Within r2SCAN+rVV10 with HSE06 band edges, monolayer In2Se3-tet stacked on monolayer arsenene is found to have an electron barrier from the lower sheet into the upper of -0.397 eV.
In2Se3-oct on GeI2 was studied in r2SCAN+rVV10 with HSE06 band edges, where its electron barrier from the lower sheet into the upper equals -1.732 eV.
In2Se3-tet on SiH was studied in r2SCAN+rVV10 with HSE06 band edges, where its electron barrier from the lower sheet into the upper equals -1.357 eV.
monolayer GaSe stacked on monolayer CdPSe3 was studied in r2SCAN+rVV10 with HSE06 band edges, where its electron barrier from the lower sheet into the upper equals 0.498 eV.
monolayer WSeS stacked on monolayer Mo0.75W0.25S2 was studied in r2SCAN+rVV10 with HSE06 band edges, where its electron barrier from the lower sheet into the upper equals 0.077 eV.
WSeS on HfSSe was studied in r2SCAN+rVV10 with HSE06 band edges, where its electron barrier from the lower sheet into the upper equals 0.784 eV.
monolayer MoSSe stacked on monolayer WTe2 was studied in r2SCAN+rVV10 with HSE06 band edges, where its electron barrier from the lower sheet into the upper equals -0.053 eV.
monolayer SnS stacked on monolayer Cu2WS4 was studied in r2SCAN+rVV10 with HSE06 band edges, where its electron barrier from the lower sheet into the upper equals 0.783 eV.
monolayer WSeTe stacked on monolayer Mo0.5W0.5Se2 was studied in r2SCAN+rVV10 with HSE06 band edges, where its electron barrier from the lower sheet into the upper equals 0.452 eV.
monolayer Mo0.25W0.75Te2 stacked on monolayer PtSTe was studied in r2SCAN+rVV10 with HSE06 band edges, where its electron barrier from the lower sheet into the upper equals 0.078 eV.
Within r2SCAN+rVV10 with HSE06 band edges, PdS2 on HfSSe is found to have an electron barrier from the lower sheet into the upper of 0.772 eV.
Within r2SCAN+rVV10 with HSE06 band edges, SnSe2 on MgAl2S4 is found to have an electron barrier from the lower sheet into the upper of -2.126 eV.